When the 90° Shockley partial in GaP in F-43m (Burgers vector 1/6⟨112⟩, line along ⟨110⟩, glide plane (111), core structure: glide set, with the double-period reconstruction, dipole array with cores 19 Å apart) is calculated with r2SCAN (remark: the same calculation in HSE06 missed its lab check), the highest occupied electronic state of the two cores, referenced to the bulk valence band edge (bulk E_g = 1.85 eV) is 0.45 eV and the LUMO energy above the bulk valence-band edge, both cores considered, with a bulk bandgap of 1.85 eV is 1.27 eV.